Calculated properties

[r2SCAN+rVV10] Ga5P3Te3 in Pmm2, no. 25: per-atom electron population of the occupied Ga(4s) states = 1.1, occupied Ga 4s band center relative to the Fermi level = -8.48 eV, per-atom electron population of the occupied Ga(4p) states = 1.9, per-atom electron population of the occupied P(3p) states = 3.7, occupied P 3p band center relative to the Fermi level = -4.72 eV, per-atom electron population of the occupied Te(5s) states = 1.7
[r²SCAN] ScMg12 in I4/mmm, no. 139: number of electrons outside the atoms per formula unit = 9.57
[r²SCAN] Na2Pt(BO3)2 in R-3, no. 148: V_zz at the Na nucleus = -0.53 ×10²¹ V/m², Na-site field-gradient asymmetry parameter = 0.00, unsigned quadrupole coupling constant (QCC) of Na = 1.32 MHz, highest NQR transition frequency for Na = 0.661 MHz, V_zz at the B nucleus = 2.79 ×10²¹ V/m², B-site field-gradient asymmetry parameter = 0.00
[r²SCAN] Sc2MoAg in P4/mmm, no. 123: real part of the dielectric constant at a wavelength of 633 nm = -3.1, imaginary relative permittivity (2nk) at 633 nm = 18